Simulation summary

low-density amorphous InGaZnO4 (5.24 g/cm³), O atom (bonded to 3 In at 2.05 to 2.13 Å), defect-free, melt-quenched sample 8 / r2SCAN (remark: such values missed their lab check; a learned potential made the glass) / quadrupole coupling C_Q of ¹⁷O 5.66 MHz / field-gradient asymmetry η 0.29